DFT results

* fluorinated (111) surface of cubic bixbyite Y2O3 with 3.1 bridging F atoms per nm², F atom (in C5HF6O2; bonded to C; 1.6 Å above the adsorbate-free surface's top heavy atom; one of 2 alike) of reacted hexafluoroacetylacetone (enol) (split into C5HF6O2 (on Y) and H (on O)), coverage = 0.52/nm2: PBEsol ΔSCF on r2SCAN+rVV10 geometries (remark: not checked against measurements; other products may be lower) core-level F 1s binding-energy shift (relative to F bonded to C in gaseous Hhfac, F-C 1.35 Å) -0.88 eV
* corundum (Al2O3), Cl-F pair (Cl_O–F_O), charge -2, atom: F with 3 Al at 1.78 to 2.25 Å and 2 O at 2.09 to 2.17 Å, part of the defect: PBEsol ΔSCF on r2SCAN geometries (remark: such values missed their lab check, which had only other elements) F 1s core-level shift with respect to F_O in the +1 charge state -3.89 eV
* TiSi2(001) (Strukturbericht C54, clean surface), F atom (bonded to C, and to Ti of the surface; F-C 1.57 Å, F-surface Ti 2.10 Å; one of 2 alike) of intact adsorbed hexafluorobutadiene, coverage = 0.64/nm2: PBEsol ΔSCF on r2SCAN+rVV10 geometries (remark: not checked against measurements; the thin slab distorts; the surface is metastable, as it has a lower form; at best metastable, as a reacted form is lower) ΔEB(F 1s) + Φ(adsorbate-free surface), relative to the average over 2 F bonded to C in gaseous C4F6 -4.80 eV
* clean monoclinic HfO2(001) surface, F atom (in BF2; bonded to B, and to Hf of the surface) of reacted BF3 (split into BF2 (on Hf and O) and F (on Hf)), coverage = 0.95/nm2: HSE06 ΔSCF on r2SCAN+rVV10 geometries (remark: not checked against measurements; the surface is metastable, as it has a lower form; other products may be lower) F 1s binding energy shift relative to F bonded to B in gas-phase BF3 -2.83 eV